Calculated properties

P2RuZr (#62) by r2SCAN+rVV10 -> ρ 6.66 g/cm^3, formation energy ΔEcp relative to the most competing phases 304 meV/atom, crystal binding energy relative to isolated atoms 5.76 eV/atom, Fermi-level density of states 0.34 per eV per atom
GaSi2Zr (#2) by r²SCAN -> ρ 5.23 g/cm^3, formation energy ΔEcp relative to the most competing phases 48 meV/atom, crystal binding energy relative to isolated atoms 4.92 eV/atom, Fermi-level density of states 0.25 per eV per atom
AlCO4 (#40) by r2SCAN+rVV10 -> ρ 2.35 g/cm^3, formation energy ΔEcp relative to the most competing phases 240 meV/atom, crystal binding energy relative to isolated atoms 5.67 eV/atom
Hf3S5 (C2/m) by r2SCAN+rVV10 -> ρ 7.06 g/cm^3, formation energy ΔEcp relative to the most competing phases 6 meV/atom, crystal binding energy relative to isolated atoms 6.22 eV/atom, Fermi-level density of states 0.29 per eV per atom